First-principles data

With r²SCAN shifted to the HSE06 gap with spin–orbit coupling, we obtain for Br5 K1 Pb2 (space group I4/mcm, no. 140) a refractive index for 589 nm light polarised normal to the c axis of 2.42 and a refractive index at 589 nm for light polarized along c of 2.34. As measured, Br5 K1 Pb2 (monoclinic, P21/c) has a refractive index of 2.191 (at 630 nm, middle principal value) and a refractive index of 2.189 (at 630 nm, least principal value).
Calculations on Al5 Ba1 Pt2 (space group Immm, no. 71) with DFT-r2SCAN yield a formation energy from the elements of -0.87 eV per atom.
With r²SCAN+rVV10, we obtain for C12H11Cl2MnN5O (space group Cc) a conduction-band effective mass of 3.60 m_0.
Calculations on Ga1 H1 Zr1 (space group Pnma, no. 62) with DFT-r2SCAN yield an ε1 at 633 nm of 3.3 and an optical dielectric constant (imaginary part, 633 nm) of 20.
Calculations on Sc3Zr3RuTe2 (space group P-62m) with DFT-r2SCAN yield a PDOS(EF) of scandium 3d orbitals per eV per atom of Sc of 0.51, a PDOS(EF) of zirconium 4d orbitals per eV per atom of Zr of 0.51, a PDOS(EF) of ruthenium 4d orbitals per eV per atom of Ru of 0.34, a PDOS(EF) of tellurium 5s orbitals per eV per atom of Te of 0.006 and a PDOS(EF) of tellurium 5p orbitals per eV per atom of Te of 0.025.
With DFT-r2SCAN, we obtain for Ni3 Pt2 (space group R3̄m, no. 166) a formation energy from the elements of -0.05 eV per atom.
With DFT-r2SCAN, we obtain for Y2ScAuN (space group P4/mmm) a modulus of elasticity in shear of 68.1 GPa, a Young's modulus of elasticity of 169 GPa, a Poisson coefficient of 0.24, a ρ of 7.25 g cm⁻³, a bulk modulus B of 106 GPa and a Ranganathan–Ostoja-Starzewski anisotropy index of 0.11.
With r²SCAN+rVV10, we obtain for C₈H₁₀N₄NiO₆S₂ (space group P1̄, no. 2) an effective DOS Nv (T = 300 K) of 5.6e+19 cm^-3, a valence-band separation Ev1 − Ev2 within the VBM spin channel of 0.18 eV and an energy offset to the valence-band maximum of the other spin channel of 0.06 eV.